SrCu2AsF8 [P-1] by DFT (r2SCAN) -> net spin moment 0.08 μ_B/atom
WMo4Al3 [I4/mcm] by DFT (r2SCAN) -> DOS near E_F (about ±0.4 eV) 0.536 states/eV per atom
Y4HfGe3O14 [R-3m] by DFT-PBEsol -> mean atomic volume 11.5 Å³ per atom
Bi2S2Se [R-3m] by rMS-RPBEl -> m_h* (harmonic average over directions) 0.413 m_0
Mn3FeCo2Ni6 [Pmm2] by DFT (r2SCAN) (remark: doubtful: the cell isn't fully relaxed) -> mean atomic volume 11.5 Å³ per atom
YCuC [P42/mmc] by DFT (r2SCAN) -> bulk modulus K 125 GPa
CuF3 [C2/m] by rev-vdW-DF2 -> maximum site-projected spin moment 1.029 Bohr magnetons, median ħω of optical transitions 2.711 eV
BaSrPt2O6 [P3m1] by hybrid DFT (HSE06) -> theoretical bandgap energy 3.55 eV